Computed values

- gaseous Mo(CO)(NH3)⁻, quartet, anion of: ammine(carbonyl)molybdenum: PBE0-D3(BJ)//ωB97X-D3(BJ) E(sextet) − E(quartet) 0.21 eV
- gaseous Fe(PF3)⁻, quartet, anion of: (trifluorophosphine)iron: PBE0-D3(BJ)//ωB97X-D3(BJ) E(sextet) − E(quartet) 0.34 eV
- gaseous MnMe(CO)⁻, quartet, anion of: carbonyl(methyl)manganese: r²SCAN-D4//ωB97X-D3(BJ) E(sextet) − E(quartet) 0.14 eV
- gaseous ReF3⁻, quartet, anion of: rhenium trifluoride: r²SCAN-D4//ωB97X-D3(BJ) E(sextet) − E(quartet) 0.33 eV
- gaseous WCp, name: (cyclopentadienyl)tungsten: ωB97M-V//ωB97X-D3(BJ) (remark: a ground state's spin is unsure; a structure keeps a stray imaginary mode) E(sextet) − E(quartet) 0.01 eV
- gaseous ReH3⁻, quartet, anion of: rhenium trihydride: ωB97M-V//ωB97X-D3(BJ) (remark: the ion may have a lower form) E(sextet) − E(quartet) 0.26 eV
- gaseous FeOF2⁺, quartet, cation of: difluorooxoiron: r²SCAN-D4//ωB97X-D3(BJ) (remark: a ground state's spin is unsure) E(sextet) − E(quartet) 0.44 eV
- gaseous Nb(OEt)⁻, quartet, anion of: ethoxoniobium: ωB97M-V//ωB97X-D3(BJ) E(sextet) − E(quartet) 0.44 eV
- gaseous OsF, name: osmium monofluoride: r²SCAN-D4//ωB97X-D3(BJ) E(sextet) − E(quartet) 0.18 eV
- gaseous RuClBr3⁻, quartet, anion of: tribromochlororuthenium: r²SCAN-D4//ωB97X-D3(BJ) (remark: a ground state's spin is unsure) E(sextet) − E(quartet) 0.00 eV, ΔE_elec (doublet − quartet) 0.48 eV
- gaseous Mo(CNMe)⁻, quartet, anion of: (methyl isocyanide)molybdenum: B2GP-PLYP-D3(BJ)//ωB97X-D3(BJ) E(sextet) − E(quartet) 0.25 eV
- gaseous W(OMe), name: methoxotungsten: ωB97M-V//ωB97X-D3(BJ) (remark: a ground state's spin is unsure) E(sextet) − E(quartet) 0.18 eV